## Sn2Sb (I4/mmm)
r2SCAN+rVV10 results
average Sn Bader charge: 0.19 e
average Sb Bader charge: -0.39 e

## TlPaF6 (R-3m)
DFT-r2SCAN results
average Tl Bader charge: 0.94 e
average Pa Bader charge: 3.26 e
average F Bader charge: -0.70 e

## Mg4GaSi3 (Pmm2)
DFT-r2SCAN results
average Mg Bader charge: 1.58 e
average Ga Bader charge: -1.42 e
average Si Bader charge: -1.64 e

## CrFeCo14 (P4/mmm)
DFT-r2SCAN results
average Cr Bader charge: 0.70 e
average Fe Bader charge: 0.34 e
average Co Bader charge: -0.07 e